According to PBE, Pt4Co2Ge3 (space group Amm2) (biaxial ε∥ = -1%, (001) plane) has a net magnetization of 0.17 μB/atom.
According to PBEsol, RhCo (space group P3m1) (+2.4% (0001) biaxial strain, out-of-plane dimension fixed) has a net magnetization of 0.88 μB/atom.
At the WC level, V2SbAsS6 (space group Cm) shows a net magnetization of 0.40 μB/atom.
According to PBEsol, Fe6PtNi (space group P4/mmm) ([100] axis strained uniaxially by -0.5%) has a net magnetization of 2.11 μB/atom.
According to r²SCAN, VHfZrNbO8 (space group I-4) (at 3 GPa) has a net magnetization of 0.17 μB/atom.
At the LDA level, KLaCr2O6 (space group P4/mmm) (at 2 GPa) shows a net magnetization of 0.40 μB/atom.
According to LAK, MnRh2Ge (space group Fm-3m) (on the lattice of MnCo2Ge) has a net magnetization of 1.25 μB/atom. Experiment gives unstrained MnRh2Ge (L2_1, Fm-3m) a saturation moment per atom of 1.07 μB.
At the PBEsol level, HoOs2Pb2 (space group I4/mmm) (keeping the HoOs2Sn2 lattice) shows a net magnetization of 0.71 μB/atom.
According to AM05, ZrTi3VN5 (space group I4mm) has a net magnetization of 0.04 μB/atom.
According to HSE06, GdAuSn (space group F-43m) has a net magnetization of 2.35 μB/atom.
According to r²SCAN+rVV10, Mn5FeSn2 (space group Amm2) has a net magnetization of 2.65 μB/atom.
At the WC level, Co5Cu (space group P-62m) (+1.2% uniaxial strain along [1-100]) shows a net magnetization of 1.33 μB/atom.